Simulation summary

TlBr in Cmcm by r2SCAN and r2SCAN+rVV10 -> highest polar longitudinal frequency 121 cm-1 [measured: TlBr (Pm-3m): zone-centre LO phonon 101 cm⁻¹ (infrared reflectivity oscillator fit)]